With LDA, we obtain for an InN3ScY(010) slab (Imm2) (9.4 Å thick layer) an ionization energy of 4.0 eV.
With PBE, we obtain for a wurtzite HgTe(10-10) slab (P6_3mc) (4.0 Å thick layer) an ionization energy of 5.0 eV. In experiments on HgTe (F-43m), the ionisation energy is 5.5 eV (photoelectric threshold).
With PBEsol, we obtain for a sheet of BN (at an in-plane biaxial strain of +1.6%) an ionization energy of 6.0 eV.
With HSEsol, we obtain for a sheet of HfSSe (remark: doubtful) an ionization energy of 6.4 eV.
With PBE, we obtain for a Cd2S2SeZn(010) slab (Imm2) (6.2 Å thick layer) an ionization energy of 5.7 eV.
Calculations on the (001) surface of SnGe2O6 (C2/c) (8.0 Å film) with HSE06 yield an ionization energy of 8.3 eV.
Calculations on the (010) surface of Sc4AlN5 (Immm) (6.7 Å film) with LAK yield an ionization energy of 3.9 eV.
Calculations on a (110) slab of orthorhombic tridymite (O2Si) (C222_1) (8.7 Å thick layer) with LDA yield an ionization energy of 8.4 eV. When O2Si (amorphous) is measured, the ionisation energy is 9.4 eV.
With PBE+D3(BJ), we obtain for a sheet of Janus PtSSe (P3m1) (2 layers) (remark: doubtful) an ionization energy of 5.7 eV.
Calculations on a CuGaSeTe(010) slab (Cc) (4.2 Å thick layer) with PBE yield an ionization energy of 5.3 eV.
With HSE06, we obtain for a tetragonal GeO2(110) slab (15.6 Å thick layer) an ionization energy of 9.0 eV.
With RPBE, we obtain for a sheet of Mo3S4Se2 an ionization energy of 5.6 eV.
Calculations on a sheet of SSeSn2 (Amm2) (3 ML) with HSE06@PBE (remark: doubtful) yield an ionization energy of 4.5 eV.
With LAK, we obtain for a sheet of Sb2Se2Te (R3m) (1-layer) (remark: doubtful) an ionization energy of 5.5 eV.
Calculations on a cristobalite-type AsBO4(100) slab (I-4) (4.6 Å thick layer) with PBE yield an ionization energy of 6.4 eV.
Calculations on a FNSr2(11-20) slab (R-3m) (3.8 Å thick layer) with PBE0@PBE yield an ionization energy of 3.2 eV.